Simulation summary

| Formula | Space group | Theory | Remark | Formation energy [eV per atom] | lab value |
|---|---|---|---|---|---|
| pyrite-type ruthenium dioxide | - | DFT-r2SCAN | - | -1.1 | RuO2 (P42/mnm): formation enthalpy -72.8 kcal/mol (298 K) |
| lutetium tantalate | P-4m2 | WC | doubtful: it includes the strain energy of another functional's geometry | -3.2 | - |
| indium aluminum nitride In$_{5}$AlN$_{6}$ | P3m1 | PET-MAD-S 1.6 (machine-learned potential) | - | -0.3 | - |
| lanthanum niobium selenide LaNbSe$_{4}$ | P-4m2 | MACE-MPA-0 (machine-learned potential) | doubtful | -1.0 | - |
| Eu2CoSi2O7 | P-421m | PBE+U | - | -3.1 | - |
| Mo-Ir compound MoIr | P-3m1 | DFT-r2SCAN | - | 0.1 | - |
| ordered Hf$_{0.75}$Ti$_{0.25}$C | Pmmm | PET-OMAD-S (machine-learned potential) | - | -1.0 | - |
| ordered Ta$_{0.5}$Nb$_{0.5}$C | P-6m2 | PET-OMAD-S (machine-learned potential) | - | -0.6 | - |